Computed values

[ωB97M-V//r²SCAN+rVV10] amorphous HfO2 with 6.7 OH per nm², reaction Hf(NMe2)4 → HfC8H24N4(H)* (in which the surface's O-H bond parts, with what it took from the surface in brackets; Hf(NMe2)4 = tetrakis(dimethylamido)hafnium) at a full inhibitor layer of ethanol (bound by EtOH + OH* → C2H5O* + H2O; 5.9 per nm²), 1.19 nm² cell (remark: not checked against measurements; a product has no bond to the surface, and might desorb; one patch of a glass that a learned potential made): reaction energy from the separated reactants to the adsorbed products = 0.70 eV
[r²SCAN+rVV10//rev-vdW-DF2] surface reaction SiHCl_ads → SiH_ads + Cl_ads on CoSi(100), Co/Si termination (remark: not checked against measurements; the slab's lower magnetic state isn't used): ΔE_rxn (species adsorbed separately) = 0.20 eV
[RPBE//rev-vdW-DF2] surface reaction CH3CCHN(CH3)CH3_ads → CH3CCN(CH3)CH3_ads + H_ads on NiAl(110), Al/Ni termination (remark: not checked against measurements): ΔE_rxn (species adsorbed separately) = 0.00 eV
[RPBE//rev-vdW-DF2] reaction CH2C(C)C(C)CHO* + O* → CH2C(C)C(C)CO* + OH* on the Ru(0001) surface (remark: not checked against measurements): ΔE_rxn (species adsorbed separately) = 0.62 eV